According to PBEsol, Lu on Si's site paired with one Si vacancy in LuSi (Cmcm) (remark: the same calculation in r2SCAN missed its lab check on diffusion in compounds) has a migration energy along a of 3.61 eV, an activation energy for diffusion along a (formation + migration), stoichiometric crystal at 300 °C of 8.92 eV, a migration barrier along c of 2.23 eV, a defect formation energy plus migration barrier along the c axis, stoichiometric crystal at 300 °C of 7.54 eV and a diffusion barrier along [001] with the lowest metastable state along the pathway as the energy zero of 0.92 eV.

At the r2SCAN level, the Σ41 (540)[001] symmetric tilt grain boundary in fcc Ir shows a distance from the center of the largest interstitial hole to the nearest nucleus of 2.13 Å.

At the PBEsol on HSE06 geometries level, a nearest-neighbor In_Si–Ga_Si pair in diamond cubic silicon (Fd-3m, no. 227) (charge -1, spin 1/2, about C3v symmetry, nucleus: In with 3 Si at 2.52 Å and 1 Ga at 2.68 Å, part of the defect, 2.68 Å from the atom with the most spin) (remark: the isotropic part lacks core polarization) shows an indium-115 isotropic HFC constant of 107 MHz and an axial component of the ¹¹⁵In hyperfine tensor, (A∥ − a_iso)/2 of 108 MHz.

According to rev-vdW-DF2, AbA BcB-stacked Janus bilayer MoSSe (Se-Mo-S/S-Mo-Se) (sites lettered from the bottom, anions in capitals, doped by two symmetric gates, carriers at 300 K, atoms held fixed) (remark: not checked against measurements) has a carrier fraction in layer 1 (counted from the bottom) at 3×10¹³ cm⁻² hole doping of 0.47, a carrier fraction in layer 2 (counted from the bottom) at 3×10¹³ cm⁻² hole doping of 0.53, a carrier fraction in layer 1 (counted from the bottom) at 1×10¹³ cm⁻² hole doping of 0.47, a carrier fraction in layer 2 (counted from the bottom) at 1×10¹³ cm⁻² hole doping of 0.53, a carrier fraction in layer 1 (counted from the bottom) at 0.3×10¹³ cm⁻² hole doping of 0.47 and a carrier fraction in layer 2 (counted from the bottom) at 0.3×10¹³ cm⁻² hole doping of 0.53.

According to transition-state theory on r²SCAN+rVV10, H2O adsorbed on a full inhibitor layer of butanethiol (bound by BuSH + OH* → C4H9S* + H2O; 3.1 per nm²) on non-crystalline Ta2O5 with 4.7 surface OH groups per square nanometer (1.27 nm² cell, gas at 10 Pa) (remark: this method missed its lab check on layers' densities and losses; one patch of a glass that a learned potential made; the slab has a lower form) has a log10(equilibrium coverage) of the molecularly adsorbed species at 250 °C, as a fraction of sites and with reactions neglected of -3.9.

According to HSE06 (partly with r²SCAN force constants) + T-matrix and Boltzmann transport, Cr_Be in α-beryllium oxide (charge -1, 5 unpaired electrons, no free-carrier scattering, 1e20 defects/cm³, averaged over directions) (remark: the same calculation in r2SCAN missed its lab check on dopants that give free carriers; leaves out scattering by the defect's spin or reorientation) has a lattice thermal conductivity at 300 K with defect scattering from the mass difference only of 207 W/(m·K).

At the a collision-limit estimate on PBE0-D3(BJ) level, the gas-phase reaction [Ge(OtBu)2]2 → 2 Ge(OtBu)2 (remark: not checked against measurements) shows a log10 of an upper bound on the high-pressure rate constant in s⁻¹ at 200 °C of 10.0 and a log10 of an upper bound on the high-pressure rate constant in s⁻¹ at 300 °C of 11.9.

At the r²SCAN+rVV10 level, a 4-atom Sn cluster on bare MgO(100) (lowest flat-lying form) (remark: the flat form isn't level) shows a closest Sn···Sn contact within the cluster of 2.75 Å, a closest contact with a surface O atom of 2.44 Å, a Q_Bader of the cluster of -0.20 e, a net Hirshfeld spin moment of the cluster of 0.0 μB and an adhesion energy from a single-point free-cluster reference at the supported geometry (positive if bound) of 2.14 eV.

At the r²SCAN+rVV10 level, AlN(10-10), with one NH2 on each top Al and one H on each top N, after adsorbing 8.6 HCl per nm² (0.93 nm² cell) shows an E_vac(modified) − E_vac(unmodified), each relative to the potential deep in the slab of 1.86 eV.

At the r²SCAN+rVV10 level, nickel-doped HfO2 in the polar Pca2_1 phase, Ni on 9.38% of cation sites with compensating V_O on 4.69% of O sites (stress-free, one quasi-random Hf29Ni3O61 cell, uniform polarization reversal through the tetragonal structure) (remark: not checked against measurements; probably an upper bound; an electronic state is unsure) shows a transition-state energy for polarization switching, relative to the initial polar state of 43.6 meV per formula unit.

At the ωB97M-V/SMD//B3LYP-D4 with 12 explicit outer waters level, the aqueous C8H4O4²⁻ ion (singlet; ligand, in any protonation state: phthalate) shows an average combined charge of the outer solvating waters in the intrinsic atomic orbital scheme of -0.59 e.

At the r2SCAN level, an O atom (bonded to 1 Ga and 3 Zn; 3.02 Å from the defect) at an O vacancy (charge +2; the missing O was bonded to 1 In, 1 Ga and 2 Zn; nearest metals In at 2.4 Å, Zn at 2.5 Å, Zn at 2.8 Å, Ga at 3.0 Å and Ga at 3.3 Å) in amorphous In-Ga-Zn oxide (In:Ga:Zn = 1:3:2) (remark: not checked against measurements; a learned potential made the glass; without the cell's charged background, about 0.2 eV higher per unit of positive charge; with the core hole its sign may differ) shows an initial-state contribution to the O 1s binding energy shift from the average over O atoms in the defect-free film of -0.38 eV and an initial-state ΔBE(O 1s) vs. the same atom without the defect of 0.35 eV.

At the r²SCAN+rVV10 level, one Kr atom in non-crystalline ZrO2 (at one cell's bottleneck, in a ring of 5 Zr and 5 O atoms, centred 1.79 Å from the nearest atom of the undisturbed glass, closest contact Kr to O 2.52 Å, at the transition state) (remark: a learned potential made the glass; bonds of the glass change; a lower path may be missing) shows a highest harmonic frequency of the guest (host atoms fixed) of 230 cm^-1 and a 2nd highest harmonic frequency of the guest (host atoms fixed) of 140 cm^-1.

At the r2SCAN level, interstitial hydrogen in amorphous indium gallium oxide (In:Ga = 1:1) (charge -1, as a hydroxyl whose O is bonded to In at 2.17 Å, In at 2.29 Å, In at 2.31 Å, with the next O 1.8 Å from H) (remark: a learned potential made the glass; this method's wavenumbers just missed their lab check) shows a harmonic O–H stretch wavenumber of 3437 cm^-1, a length of the O–H bond of 0.979 Å and a QB(H) of 0.59 e.

At the HSE06 on r²SCAN geometries level, an H that isn't a hydroxyl's at interstitial H (charge 0; with a neutral H atom or a hole on O) in amorphous In-Zn mixed oxide with a molar In-to-Zn ratio of 2:1 (remark: a learned potential made the glass; such forms are almost never the stable ones; most sites ionize in HSE06) shows a mean ¹H Fermi contact hyperfine coupling across 4 sites of 928 MHz, a minimum isotropic ¹H HFCC across 4 sites of 869 MHz, a max. a_iso(¹H) over 4 sites of 1020 MHz and a ¹H isotropic HFCC std. dev. (1σ, 4 sites) of 64 MHz.

At the transition-state theory on r²SCAN+rVV10 level, tetrakis(dimethylamido)hafnium adsorbed on a full inhibitor layer of methanesulfonic acid (bound by MeSO3H + OH* → CH3SO3* + H2O; 4.2 per nm²), less one molecule per cell, on amorphous HfO2 with 6.7 OH per nm² (1.19 nm² cell, gas at 10 Pa) (remark: not checked against measurements; one patch of a glass that a learned potential made; the reference layer relaxed to a lower form; with estimated vibrations) shows a log10(equilibrium coverage) of the molecularly adsorbed species at 250 °C, as a fraction of sites and with reactions neglected of -7.4.

According to HSE06 ΔSCF on r²SCAN+rVV10 geometries, a Zr atom (bonded to 4 O) of gaseous tetrakis(tert-butoxo)zirconium (Zr(OtBu)4) (isolated molecule) (remark: its lab check passed, but lacked some of these elements; less sure for a transition metal in a compound) has a ΔEB(Zr 3d5/2) relative to Zr bound to 4 Cl in ZrCl4(g) of -2.85 eV.

At the PBE0-D3(BJ)//ωB97X-D3(BJ) level, electron-impact fragmentation of free [NbF5]2 into the NbF5⁺ cation and the NbF5⁻ anion (remark: not checked against measurements) shows a thermochemical onset at 0 K of 12.13 eV.

At the r²SCAN+rVV10 level, the reaction Si-C + HBr → Si-Br + H-C of one molecule with one Si-C bond in non-crystalline SiCN hydrogenated to 39 at.% H (cell formula Si36N22C28H54) (at one 1.89 Å bond picked for a low transition state, with the attacked Si bonded to 1 H, 2 N and 1 C, and the leaving C to 1 H and 3 Si at angles of 99°, 112° and 124° to the bond) (remark: barely checked against measurements; the glass is a bond-switching model; probably about 0.2 eV too low, to judge by coupled cluster on molecules; the highest of 2 saddles) shows an ETS (vs. free gas + empty glass) of 0.51 eV and a barrier height from the molecule's lowest-energy configuration adjacent to the bond of 1.00 eV.

According to harmonic transition-state theory on RPBE//rev-vdW-DF2, HCOOH(a) → CHOH(a) + O(a) on the Mo(110) surface with a preadsorbed oxygen density of 10.7 atoms/nm² (1.12 nm² cell) (remark: the layer has a lower arrangement that the search missed; the barrier may be far too high, as the path may not begin at the reactant's lowest pose; counts from the reactant's rearranged layer; the top may be too high, as its layer is in a higher form than the reactant's; any barrier to entering the layer is left out) has a log₁₀ of the reaction probability per gas-surface collision at 300 °C, without blocking by the layer of -16.2.

According to r²SCAN+rVV10, rearranged clean β-Ga2O3(010) + 5.1 adsorbed HF per nm² (1.37 nm² cell) (remark: a rebuilt layer, which a real surface needn't reach) has an energy of the highest occupied electronic state in the slab's upper half, with the vacuum level at zero of -8.40 eV and an E_CBM − E_vac for the slab's top half of -4.24 eV.

According to harmonic transition-state theory on r²SCAN+rVV10//rev-vdW-DF2, *Mo(PF3)2 → *Mo(PF3) + *PF3 on the Si-terminated (112) facet of tetragonal-phase MoSi2 (remark: the same calculation in rev-vdW-DF2 missed its lab check on barriers) has a log10 k_fwd (s⁻¹) at 200 °C of -2.6, a log10 k_fwd (s⁻¹) at 300 °C of 0.3, a log10 k_fwd (s⁻¹) at 400 °C of 2.4 and a log10 of the reverse rate constant in s⁻¹ at 300 °C, per site at unit coverages of 12.3.

At the r²SCAN+rVV10 level, the reaction SiMe3(NMe2) → C5H14NSi* + H* (by C-H scission; SiMe3(NMe2) = (dimethylamino)trimethylsilane) on bare (001) face of TiSi2 in the C54 structure (Strukturbericht notation) (1.57 nm² cell) (remark: this method missed its lab check on barriers; includes a rearrangement of the surface; the slab has a lower form) shows an activation energy from the adsorbed state of 0.96 eV.

At the rev-vdW-DF2 level, an ordered monolayer of the thiol C6HF5S (R-SH → RS* + H*, R = pentafluorophenyl, H* on a surface anion) on pristine α-Al2O3(0001) (3.41 molecules per nm², 2 per cell) shows an average number of bonds to the surface of 1.5 per molecule, an adsorbate–substrate bond distance r(F–Al) of 2.08 Å and a mean molecule–substrate sulfur–aluminum bond distance of 2.26 Å.

According to transition-state theory with Eckart tunneling on r²SCAN-D4//ωB97X-D3(BJ), gas-phase ligand exchange between Ni(CH2CHCH2)2 and Si2H6 to form NiH(CH2CHCH2) and CH2CHCH2SiH2SiH3 (remark: not checked against measurements) has a log10 rate constant (cm3 molecule-1 s-1, 100 °C, high-P limit) of -29.7, a log10 rate constant (cm3 molecule-1 s-1, 200 °C, high-P limit) of -24.9, a log10 rate constant (cm3 molecule-1 s-1, 300 °C, high-P limit) of -21.8 and a log10 rate constant (cm3 molecule-1 s-1, 400 °C, high-P limit) of -19.7.

According to scalar-relativistic r²SCAN, a pair of neutral Ti and Hg atoms in vacuum (lowest electronic state found, positive if the Hg end is positive) has a dipole moment μ at an interatomic distance of 0.7 Å of -3.18 D, a dipole moment μ at an interatomic distance of 0.8 Å of -2.74 D, a dipole moment μ at an interatomic distance of 0.9 Å of -2.78 D, a dipole moment μ at an interatomic distance of 1 Å of -3.18 D, a dipole moment μ at an interatomic distance of 1.1 Å of -3.74 D and a dipole moment μ at an interatomic distance of 1.2 Å of -4.33 D.

At the r²SCAN on r²SCAN+rVV10 geometries level, a C atom (in a molecule with no bond to the surface; bonded to 3 H and Si; one of 3 alike) of intact adsorbed trimethyl(pyrrolidino)silane on α-cristobalite SiO2(101) surface with 4.9 single silanol groups per nm² (coverage 0.61 per nm²) shows a Bader charge on C in the ground state of -0.81 e, a q_Bader(C) with the core hole (hole charge included) of -1.42 e, a core-hole-induced increase in the adsorbate's Bader electron count (overestimates CT) of 0.05 and a max–min spread in initial-state C 1s chemical shifts among like atoms of 0.20 eV.

According to rev-vdW-DF2, CH2ICHO adsorbed on Ru(0001) (remark: some starts fell apart, so it may be short-lived) has a r(C–I) within the adsorbate of 2.31 Å.

At the LC-ωPBE-D3(BJ)/SMD//B3LYP-D4 level, the aqueous oxidation of the Si-Ge bond of Si(GeH3)(OH)2-GeH3 (a cluster model of SiGe) by peracetic acid with HF (3 further explicit waters, etchant at 1 mol/L, its parts already together, multistep oxidation) (remark: this method missed its lab check; the change with temperature is unreliable; ωB97M-V's barriers for Ge and SiGe are far above those from measured etch rates) shows a log10 of the reaction rate per bond in 1/s from the Eyring equation at 80 °C with the preassociated etchant complex at 1 M of -3.2.

At the LAK on r²SCAN geometries level, an In atom (bonded to 6 O and 1 H; to 6 O without the defect; 2.38 Å from the defect) at interstitial H (charge -1; as H on metal; nearest metals In at 1.7 Å, In at 2.4 Å, In at 3.1 Å, Zn at 3.3 Å and Zn at 3.6 Å) in amorphous In-Ga-Zn-O (In:Ga:Zn = 4:2:3) (remark: such values missed their lab check, which had only other elements; a learned potential made the glass; usually not the lowest form at this charge) shows a ¹¹⁵In NMR quadrupolar coupling parameter C_Q of -319 MHz.

At the RPBE//r²SCAN+rVV10 level, the reaction Ni(py)2* + 2 Cl* → Ni vacancy + NiCl2(py)2(g) (py = pyridine) at a top Ni atom (originally bonded to 5 Cl) on NiCl2(10-14) (1.44 nm² cell) (remark: not checked against measurements; a structure isn't fully relaxed; another spin state is close in energy; its electronic state is in doubt) shows an energy cost of releasing the etch product from the surface into the gas phase of 0.00 eV.

According to r2SCAN, the B_i–P_Cu defect pair in copper (Fm-3m, no. 225) (108-site supercell, 3.40 Å apart, sharing 3 host neighbours, B beside 6 Cu) has a relaxation volume change ΔV_rel on pairing of 0.7 Å^3, a largest displacement among the host lattice atoms of 0.23 Å, a q_Bader(B) of -0.26 e, a minimum B-Cu distance of 1.92 Å, a q_Bader(P) of -0.55 e and a minimum P-Cu distance of 2.45 Å.